crystal	symmetry	case	theory	remark	result
pristine Mo(110)	-	reaction HfCl4 → HfCl3* + Cl* at a full inhibitor layer of bis(dimethylamino)dimethylsilane (bound by SiMe2(NMe2)2 → SiC6H17N2* + ½ H2; 2.0 per nm²), simulation cell cross-section 1.54 nm²	r2SCAN+rVV10	not checked against measurements; the inhibitors move aside, over an unknown barrier	ΔE_r for forming the adsorbed products from the non-interacting reactants -2.06 eV
alpha-aluminium oxide	R-3c, No. 167	C_Al, charge 0, spin 1/2, about C3 symmetry, nucleus: O with 4 Al at 1.85 to 2.00 Å, 3.86 Å from the atom with the most spin, mean of 3 alike	r2SCAN on HSE06 geometries	-	C_Q(¹⁷O) 2.54 MHz; integrated spin magnetization in the atom's Voronoi volume 0.005 electrons
oxygen vacancy in amorphous Ga–Zn–O (Ga:Zn = 1:1)	-	Δμ = 0 relative to ½O2, E_F = CBM, sample 7 with 162 atoms	HSE06 (relaxed in HSE06)	a learned potential made the glass; not checked against measurements	E_f + E_m (lowest formation energy, long-range migration barrier), q = +2 5.13 eV
amorphous 3:1:1 indium-gallium-zinc oxide	-	O atom (bonded to 4 In; 3.05 Å from the defect) at an O vacancy holding one H (charge -1; as H on metal; the missing O was bonded to 3 In; nearest metals In at 1.8 Å, In at 1.9 Å, In at 2.1 Å, Ga at 3.5 Å and In at 3.7 Å)	HSE06 on r2SCAN geometries	such values missed their lab check; a learned potential made the glass; it may ionize in a larger cell; metals trap two of the electrons, and in HSE06 such forms are almost never as stable as charge +1	nuclear quadrupole coupling constant C_Q of ¹⁷O 1.63 MHz
SiCO glass without hydrogen (carbon content 9 at.%, represented by Si42C10O64)	-	reaction Si-O + HCl → Si-Cl + H-O of one molecule with one Si-O bond, a single 1.65 Å bond, picked for its low TS energy, between the attacked Si (bound to 3 O, 1 C) and the leaving O (bound to 2 Si, bond angle 92°)	r2SCAN+rVV10	the glass is a bond-switching model	calculated E_LUMO − E_HOMO at Γ for the starting cell without the molecule 5.06 eV; calculated E_g (supercell, Γ, pre-reaction complex) 5.09 eV; calculated Γ-point electronic gap of the cell in the reaction's final state 5.03 eV
reaction Ru(Me-amd)2(CO)2(g) + 8 O3(g) → Ru(s) + 4 CO2(g) + 4 HCN(g) + 2 CO(g) + 7 H2(g) + 8 O2(g)	-	Me-amd: N,N'-dimethylacetamidinate	ωB97M(2) with measured sublimation enthalpies	the same calculation in ωB97M-V missed its lab check	change in enthalpy on reaction, ΔH, at 298 K -24.40 eV
amorphous InGaZnO4 generated with a cooling rate of 270 K/ps	-	In atom (with a share of the trapped electrons; neighbours O at 2.16, 2.19 and 2.19 Å; nearest metal In at 2.85 Å; 2.6 Å from the defect) at interstitial H (charge -1; as a hydroxyl; nearest metals Ga at 2.2 Å, In at 2.6 Å, In at 2.6 Å, Zn at 2.9 Å and In at 3.4 Å)	HSE06 ΔSCF on r2SCAN geometries	not checked against measurements; a learned potential made the glass; it may ionize in a larger cell; metals trap two of the electrons, and in HSE06 such forms are almost never as stable as charge +1; without the cell's charged background, about 0.2 eV higher per unit of positive charge	In 3d chemical shift in binding energy, referenced to the average of all In sites in the defect-free film 0.06 eV
the gas-phase dissociative electron attachment e⁻ + GeMe3(CH2Ph) → GeMe2(CH2Ph)⁻ + CH3	-	-	r2SCAN-D4//ωB97X-D3(BJ)	not checked against measurements	thermochemical onset at 0 K 1.64 eV
amorphous In-Ga-Zn oxide (In:Ga:Zn = 1:4:1)	-	Ga atom (bonded to 4 O; 2.34 Å from the defect) at an O vacancy holding one H (charge -1; as H on metal; the missing O was bonded to 3 Ga; nearest metals Ga at 1.5 Å, Ga at 1.6 Å, Ga at 2.1 Å, Ga at 2.7 Å and Ga at 3.4 Å)	DFT (r2SCAN)	not checked against measurements; a learned potential made the glass; metals trap two of the electrons, and in HSE06 such forms are almost never as stable as charge +1; without the cell's charged background, about 0.2 eV higher per unit of positive charge; with the core hole its sign may differ	initial-state chemical shift of the Ga 1s binding energy from its mean in the defect-free film -0.28 eV; initial-state Ga 1s core-level shift (CLS) from the same atom's binding energy in the pristine structure 0.07 eV
Si-O bond scission in Si(OH)3-OHf(OH)3 (Hf silicate cluster model) by aqueous F⁻	-	microsolvated by 3 extra waters, 1 mol/L etchant, associative route, not the most favorable path found	PBE0-D3(BJ)/SMD//B3LYP-D4	this method missed its lab check; the metal has fewer neighbors than in many solids, so may react far more easily than its film; the metal may hold too few waters; forms with a further bridge, which can be much lower, were left out	effective activation Gibbs energy at 25 °C (maximum rise above the lowest preceding minimum, reactants included) 62.1 kJ/mol
SiC	P63mc	B on C's site at the Si core of the Frank partial of vacancy type, 4H polytype, Burgers vector 1/4[0001], line along ⟨11-20⟩, fault plane (0001), lowest core structure found, one defect per 12.3 Å of line	DFT (r2SCAN)	not checked against measurements	(0/-1) transition level above the bulk valence band maximum for the defect at the dislocation core 0.66 eV; charge transition level ε(0/-1) in the bulk, relative to the VBM 0.35 eV
the gas-phase dissociation ZnCl(dmae)⁻ → Zn(dmae)⁻ (rearranged) + Cl	-	dmae: 2-dimethylaminoethoxo	ωB97M-V//ωB97X-D3(BJ)	not checked against measurements	dissociation energy D_0 3.66 eV
gaseous AlFI	-	name: fluoroiodoaluminium	CCSD(T)//ωB97X-D3(BJ)	-	adiabatic ionisation energy 7.73 eV
amorphous 2:1:2 indium-gallium-zinc oxide	-	O atom (neighbours In at 2.09 Å (which has 5 O), In at 2.12 Å (4 O), In at 2.23 Å (6 O), In at 2.47 Å (7 O); 2.52 Å from the defect) at an O vacancy (charge 0; the missing O was bonded to 3 In; nearest metals In at 1.8 Å, In at 1.9 Å, In at 2.5 Å, In at 3.2 Å and Zn at 3.5 Å)	r2SCAN with half a core hole	such values missed their lab check; a learned potential made the glass	O K-edge NEXAFS onset shift referenced to the same atom without the defect -0.58 eV; shift of the intensity-weighted mean energy of the O K-edge absorption vs. the same atom with the defect absent -0.48 eV
gas-phase ZrO2 fragmenting into ZrO and atomic oxygen	-	-	r2SCAN-D4//ωB97X-D3(BJ)	not checked against measurements; a ground state's spin is unsure	energy required to break the bond at T = 0 K 6.63 eV
bare AlN(10-10)	-	etch step (*Cl)2(*N)AlCl → the surface without it + AlCl3(g) (AlCl3 leaving; once the site has reacted with 3 Cl2), 0.93 nm² cell	rev-vdW-DF2//r2SCAN+rVV10	not checked against measurements; no saddle was found	activation barrier 2.43 eV
single N-for-O substitution in amorphous-phase Ga2O3	-	at the position of a host O atom formerly bound to Ga (1.82 Å), Ga (1.87 Å) and Ga (2.16 Å)	HSE06 (relaxed in HSE06)	a learned potential made the glass; not checked against measurements, and a related check on crystals missed; one site in one model	(+/0) donor level below the conduction band 1.54 eV; (0/−) acceptor level below the conduction band 1.82 eV; (+/−) transition level above the valence band 1.83 eV; (+/0) donor level above the valence band 1.97 eV; (0/−) acceptor level above the valence band 1.69 eV
bixbyite indium sesquioxide	Ia-3, No. 206	vacant In lattice site, In(S6) site, q = -3, without phonon-carrier scattering, n_def = 1e20 cm⁻³	PBEsol (partly with r2SCAN force constants) + T-matrix and Boltzmann transport	the same calculation in r2SCAN missed its lab check on dopants that give free carriers; the defect's scattering is probably a little low; a lower structure may have been missed; this charge state may not be the stable one	κ_L (300 K, boundary MFP 20 nm) 2.96 W m⁻¹ K⁻¹; κ_L (300 K, boundary MFP 100 nm) 4.41 W m⁻¹ K⁻¹; κ_L (300 K, boundary MFP 1000 nm) 6.84 W m⁻¹ K⁻¹
Ta at the Ru(0001)/O-terminated α-quartz SiO2(0001) coincidence interface	-	interfacial solute density of one atom per 0.82 nm², 13:4 surface cells in coincidence at 13.9°, SiO2 side strained by -0.9% and -0.9%	DFT (PBEsol)	not checked against measurements; an idealized interface, with no sites tried inside the SiO2; a lower, rearranged form isn't counted	min E_seg vs. substitutional solute in bulk Ru (E_seg < 0: segregation favored) -2.11 eV
bare CoSi2(111), ending in a Si-Co-Si trilayer	-	surface Co atom (bonded to 7 Si, and to Cl of the adsorbate; 0.5 Å below the adsorbate-free surface's top heavy atom) beside adsorbed atomic Cl, coverage 0.91 per nm²	PBEsol ΔSCF on r2SCAN+rVV10 geometries	its lab check passed, but had no case like this; its calibration, in a metal, may not carry over	BE(Co 2p3/2) relative to the Fermi edge with single-line experimental calibration 778.28 eV
thermal Ir ALD process (precursor: Ir(C2H4)2(C5H5), reactant: N2H4, substrate: Ir(111))	-	doses: 10 Pa for 2 s then 100 Pa for 10 s, with 5 s purges	a mean-field microkinetic model on r2SCAN+rVV10//rev-vdW-DF2 (worse than guessing on published processes)	this model missed its lab check; the model has no sink for the precursor's carbon, so any that stays limits growth; no growth of Ir, with solid C favoured; that may be false, as this functional puts deposition too far uphill; not yet steady	net per-cycle Ir growth at 200 °C 0.0093 atoms/nm²
gaseous SnCl2(OH)	-	name: dichloro(hydroxo)tin	ωB97X-D3(BJ)	-	maximum Hirshfeld net spin (α − β) at any one chlorine centre 0.15; sum of Hirshfeld spin populations on O and H of the hydroxo ligand 0.14
aminated m-HfO2(001) (3.8 bridging NH2, 3.8 bridging OH per nm²) with adsorbed HF	-	molecular adsorption, coverage 0.95 nm⁻²	r2SCAN+rVV10	the surface is metastable, as it has a lower form; at best metastable, as a reacted form is lower in r2SCAN+rVV10	sum of the net atomic Bader charges over the adsorbate -0.07 e; shift in the local vacuum level above the surface upon adsorption 0.50 eV
extra Li atom in low-density amorphous SiO2	-	charge: +1, configurational average over supercells	PBEsol on r2SCAN geometries	not checked against measurements; the glass is a bond-switching model	activation barrier for moving 10 Å from the ground-state site 0.61 eV
organosilicate glass (SiCOH) with CH3/Si = 1 (Si22C22O33H66 model)	-	one CO molecule, solute at rest in its lowest-energy site in one amorphous cell, centred 2.7 Å from the nearest atom of the solute-free host, minimum solute–host separation r(O–H) = 2.52 Å	r2SCAN+rVV10	the glass is a bond-switching model	rigid-host harmonic ω_max of the guest 2180 cm-1; 2nd highest harmonic frequency of the guest (host atoms fixed) 150 cm-1; harmonic vibrational frequency of the guest's 3rd highest mode with the glass atoms frozen 130 cm-1; harmonic vibrational frequency of the guest's 4th highest mode with the glass atoms frozen 90 cm-1; harmonic vibrational frequency of the guest's 5th highest mode with the glass atoms frozen 80 cm-1; harmonic vibrational frequency of the guest's 6th highest mode with the glass atoms frozen 60 cm-1
amorphous 2:3:1 indium-gallium-zinc oxide	-	O atom (bonded to 3 Ga; 2.86 Å from the defect) at interstitial H (charge -1; as a hydroxyl; nearest metals Zn at 2.5 Å, Ga at 2.6 Å, In at 2.8 Å, In at 2.9 Å and In at 3.0 Å)	LAK on r2SCAN geometries	such values missed their lab check; a learned potential made the glass; metals trap two of the electrons, and in HSE06 such forms are almost never as stable as charge +1; includes a lasting rearrangement of the glass	nuclear quadrupole coupling constant C_Q of ¹⁷O 4.99 MHz
ligand substitution in aqueous medium ([Ti(OH)4(H2O)2] + C10H16N2O8 ⇄ [Ti(C10H12N2O8)(H2O)] + 5 H2O)	-	ligand, in any protonation state: ethylenediaminetetraacetate	ωB97M-V/SMD//B3LYP-D4 with 12 explicit outer waters	not checked against measurements, and ωB97M-V/SMD's mean absolute error on binding constants is 1.8 log units	logarithm of the equilibrium constant (log_10 K) at 25 °C 19.6; standard Gibbs free energy of reaction at 25 °C -112.0 kJ/mol
SiHI* → SiI* + H* on Cu(111)	-	-	rev-vdW-DF2	not checked against measurements	reaction energy with each species adsorbed separately 0.06 eV
amorphous In-Ga-Zn oxide (In:Ga:Zn = 1:2:1)	-	In atom (bonded to 5 O; to 6 O without the defect; 2.53 Å from the defect) at an O vacancy (charge 0; the missing O was bonded to 3 In and 1 Ga; nearest metals In at 1.3 Å, Ga at 2.0 Å, In at 2.4 Å, In at 2.5 Å and Zn at 3.1 Å)	DFT (r2SCAN)	not checked against measurements; a learned potential made the glass; with the core hole its sign may differ	initial-state chemical shift of the In 1s binding energy from its mean in the defect-free film 0.34 eV; initial-state In 1s core-level shift (CLS) from the same atom's binding energy in the pristine structure 0.39 eV
gas-phase reaction As(OtBu)3 → As(OH)(OtBu)2 + Me2C=CH2	-	-	ωB97M(2)//PBE0-D3(BJ)	not checked against measurements	H_TS − H_reactants at 298 K, single step 219.8 kJ/mol
SiMe3(NMe2) adsorbed on hydroxylated anatase TiO2(001), with 4.7 terminal OH per nm²	-	molecular adsorption, coverage 0.78 nm⁻²	RPBE-D3//r2SCAN+rVV10	not checked against measurements; the real surface's reconstruction is left out; at best metastable, as a reacted form is lower in r2SCAN+rVV10	adsorption energy E_ads (negative = exothermic) -0.96 eV
alpha-cristobalite SiO2 (101) surface carrying 4.9 × 10¹⁴ single silanols/cm²	-	band of the O-H stretch of OH bonded to Hf and Si (one mode per cell) at the reacting site after the step O-H* + Hf(OMe)4 → O-Hf(OMe)3* + MeOH, supercell cross-section 1.6 nm²	rev-vdW-DF2	such values missed their lab check in r2SCAN+rVV10; the product may have lower forms	band position (harmonic approximation) 3560 cm-1